Calculated properties

Compound & Symmetry & Method & Nearest neighbours (U–O) [Å] & Nearest neighbours (Cu–O) [Å] \\
\hline
CuU₃O₁₀ & P1̄, no. 2 & DFT (r2SCAN) & 1.80 & 1.94 \\